{"compound": "AuCuIn", "space_group": "I4mm", "method": "DFT (LDA)", "mean density of states in a window of roughly ±0.2 eV centred on E_F [states/eV per atom]": 0.290, "mean Fermi speed [10⁵ m/s]": 11.35}
{"compound": "PtZnIn", "system": "(110) film, about 11 Å thick, with Sn for the outermost In", "method": "DFT (LDA)", "mean density of states in a window of roughly ±0.2 eV centred on E_F [states/eV per atom]": 0.405}
{"compound": "Mo3NbTa2", "space_group": "P4/mmm", "system": "(110) slab, 4.5 Å film", "method": "DFT-r2SCAN", "mean density of states in a window of roughly ±0.2 eV centred on E_F [states/eV per atom]": 1.210}
{"compound": "SnTa", "space_group": "P213", "system": "(001) slab, 5.4 Å film", "method": "DFT-r2SCAN", "mean density of states in a window of roughly ±0.2 eV centred on E_F [states/eV per atom]": 0.633}
{"compound": "Ag3Mg", "system": "film, in (0001) orientation,, about 7 Å thick, with Cu for the outermost Ag", "method": "DFT-HSE06", "remark": "doubtful", "mean density of states in a window of roughly ±0.2 eV centred on E_F [states/eV per atom]": 0.547}
{"compound": "FeSc4Zn3", "space_group": "P4/mmm", "method": "DFT-PBEsol", "mean density of states in a window of roughly ±0.2 eV centred on E_F [states/eV per atom]": 0.783, "Hill-averaged shear modulus G_H [GPa]": 43.64, "modulus of elasticity (Hill average) [GPa]": 113.1, "elastic stiffness constant C11 [GPa]": 141.6, "elastic stiffness constant C12 [GPa]": 64.52, "elastic stiffness constant C13 [GPa]": 76.64}
{"compound": "Ca3Mg2Ag", "space_group": "P4/mmm", "system": "(110) surface, 7.9 Å film", "method": "MGGAC", "mean density of states in a window of roughly ±0.2 eV centred on E_F [states/eV per atom]": 0.675}
{"compound": "AgCaPdZn", "space_group": "R3m", "method": "DFT-r2SCAN", "mean density of states in a window of roughly ±0.2 eV centred on E_F [states/eV per atom]": 0.357, "mean Fermi speed [10⁵ m/s]": 8.787}